Computed values

LDA gives a neutral O vacancy (site 5 of 6) in La3LuO6 (Cm) (30-atom cell) a calculated widest gap near the Fermi level of 2.989 eV and a calculated gap between filled and empty levels of 0.269 eV.

PBE gives CsKNa<sub>8</sub>Ba<sub>2</sub> (P3m1, trigonal) (remark: doubtful: it includes the strain energy of another functional's geometry) an energy of mixing from KNa4Ba and CsNa4Ba in the P-6m2 structure of 0.228 meV/atom.